DFT results

* RuNi₄Al₅ (space group P4/mmm), point defect Ga_Al (site 3 of 3), 1/20 substitution: r2SCAN+SOC (remark: doubtful: it includes the strain energy of another functional's geometry) ΔE_sub 0.61 eV
* Sr₃Pd₄Bi₂Sb₂ (space group P3̄m1), point defect In_Bi, 1/8 substitution: GGA-PBEsol ΔE_sub -0.19 eV
* MgZn3STe3 (space group Amm2), P substituting for S, 1 in 4: HSE06 hybrid DFT (remark: doubtful: it includes the strain energy of another functional's geometry) ΔE_sub 2.05 eV
* ZnO (space group F-43m), Fe substituting for Zn, 1 in 16: optB88-vdW (remark: doubtful: it includes the strain energy of another functional's geometry) ΔE_sub 1.25 eV
* Ta₂CSeTe (space group P3m1), point defect P_C, 1/7 substitution: r2SCAN+D3(BJ) ΔE_sub 0.40 eV
* Ba₂MgAl₂As₄ (space group P1̄), point defect Ag_Mg, 1/4 substitution: optB88-vdW (remark: doubtful: it includes the strain energy of another functional's geometry) ΔE_sub 1.65 eV
* chalcopyrite CuGaSe2 (space group I-42d), Cd substituting for Cu, 1 in 10: r2SCAN+rVV10 (remark: doubtful: it includes the strain energy of another functional's geometry) ΔE_sub 0.87 eV
* Pd5SnGe (space group P4/mmm), Mg substituting for Sn, 1 in 4: optPBE-vdW (remark: doubtful: it includes the strain energy of another functional's geometry) ΔE_sub -0.40 eV
* D03 Fe₃Ga, point defect Mo_Ga, 1/8 substitution: rMS-RPBEl (remark: doubtful: it includes the strain energy of another functional's geometry) ΔE_sub 0.56 eV
* CaLaIr (space group Pnma), point defect Sr_Ca, 1/8 substitution: HSE06 hybrid DFT (remark: doubtful: it includes the strain energy of another functional's geometry) ΔE_sub 0.20 eV
* MgAg₂SiSSe₃ (space group Cm), point defect Cl_Se (site 1 of 2), 1/12 substitution: r2SCAN meta-GGA ΔE_sub 0.28 eV
* CuSeO₄ (space group C2/c), point defect Nb_Se, 1/6 substitution: MACE-MPA-0 (machine-learned potential) ΔE_sub -5.51 eV
* β-Al₂TiO₅, point defect S_O (next to 2 Al and 1 Ti), 1/30 substitution: GGA-PBEsol ΔE_sub 4.76 eV
* CdCN₂ (space group R3̄m), point defect Ru_Cd, 1/8 substitution: HSE06 hybrid DFT ΔE_sub 1.31 eV
* Ag₂CuPS₄ (space group I4̄), point defect Si_P, 1/4 substitution: HSE06 hybrid DFT (remark: doubtful: it includes the strain energy of another functional's geometry) ΔE_sub -0.41 eV
* ordered Hg₀.₅Zn₀.₅S₀.₅Te₀.₅ (space group P2), point defect Bi_Te (next to 1 Hg and 3 Zn), 1/6 substitution: DFT-LDA (remark: doubtful: it includes the strain energy of another functional's geometry) ΔE_sub 1.59 eV